First-principles data

formula  space group  functional  density of states at the Fermi energy [per eV per atom]
MgInSi  P21/m  DFT (r2SCAN)  0.26
Sr3Ir2Ga9  Immm  DFT (r2SCAN)  0.30
tetragonal PdPt12Sn3  P4/mmm, No. 123  DFT (r2SCAN)  0.92
TiFeNiGa  F-43m  DFT (r2SCAN)  0.43
tetragonal SrMg6Ge2  P4/mmm, No. 123  DFT (r2SCAN)  0.30
hexagonal TaCoRh  P63/mmc, No. 194  DFT (r2SCAN)  0.48
orthorhombic ScZr3Ir4  Pmmm, No. 47  DFT (r2SCAN)  0.74
tetragonal Pd6AuAl  P4/mmm, No. 123  DFT (r2SCAN)  0.88
hexagonal Ag6Zn6Ga  P6/mmm, No. 191  DFT (r2SCAN)  0.25
hexagonal NdAuIn  P-62m, No. 189  DFT (r2SCAN)  0.44
orthorhombic EuCoAs2  Cmcm, No. 63  DFT (r2SCAN)  0.67
Y4TiRh5  P4/mmm  DFT (r2SCAN)  0.54